First-principles data

orthorhombic TiWSi₄ (F222)
functional: PET-OMat-S (machine-learned potential)
E_f: -0.4 eV per atom

Zr2TiGeO8 (Imm2)
functional: r2SCAN meta-GGA
volume per atom: 11 Å³ per atom

orthorhombic Li₂MgCl₄ (Cmmm)
functional: r2SCAN meta-GGA
ε_s: 9

orthorhombic ordered Mg₀.₄Cd₀.₄Hg₀.₂S (Imm2)
functional: DFT (PBEsol)
orientationally averaged effective hole mass (harmonic average): 0.417 m_0
G_VRH: 17.26 GPa
modulus of elasticity (Hill average): 47.20 GPa
Poisson's ratio (Voigt–Reuss–Hill average): 0.367
polycrystalline longitudinal sound velocity: 4.322 km/s

zinc-blende AlAs (F-43m), +1% biaxial strain in the (111) plane
functional: DFT (PBEsol)
strain energy per atom: 2.183 meV atom⁻¹
half-trace of the in-plane stress tensor (compression negative): 1.534 GPa

tetragonal ScCuS₂ (P-42₁m)
functional: PET-OMAD-S (machine-learned potential)
E_f: -1.3 eV per atom

cubic Ca₂ZnGa (Fm-3m)
functional: DFT (PBEsol)
volume per atom: 24 Å³ per atom

triclinic ordered SrMo₀.₅W₀.₅O₃ (P-1)
functional: DFT (PBEsol)
remark: doubtful: the cell and its end members may not have kept one structure
mixing enthalpy with respect to C2/m SrMoO₃ and C2/m SrWO₃: -14.19 meV atom⁻¹

KAg2SbSe4 (I-42m), +1% biaxial strain in the (100) plane, other dimensions held
functional: optB88-vdW
near-Fermi-level density of states (DOS, window half-width ≈ 0.2 eV): 0.021 states/eV per atom

trigonal Y₂Pt₃RhAl₂ (P3m1)
functional: PET-OMat-S (machine-learned potential)
bulk modulus K: 121 GPa

Zr2Nb4C3 (P-3m1)
functional: DFT (PBEsol)
near-Fermi-level density of states (DOS, window half-width ≈ 0.2 eV): 0.827 states/eV per atom

Sc3O (P6322)
functional: DFT (PBEsol)
room-temperature resistivity: 83 uOhm cm

V4SnB2Se (P-6m2)
functional: MS2
remark: doubtful: it includes the strain energy of another functional's geometry
E_f: -0.4 eV per atom

orthorhombic Hg₃STe₂ (Cmc2₁)
functional: PBEsol+D3(BJ)
remark: doubtful: it includes the strain energy of another functional's geometry
E_f: -0.1 eV per atom

tetragonal ordered ZnSn₀.₅Si₀.₅N₂ (I-4), (001) in-plane biaxial strain of +2%, no out-of-plane cell relaxation
functional: r2SCAN+D3(BJ)
ε_s: 11

rhombohedral Mn₃W₃Si₂ (R32)
functional: MS-PBEl
near-Fermi-level density of states (DOS, window half-width ≈ 0.4 eV): 0.784 states/eV per atom
mixing enthalpy with respect to Pm-3n Mn₃Si and Pm-3n W₃Si: 9.735 meV atom⁻¹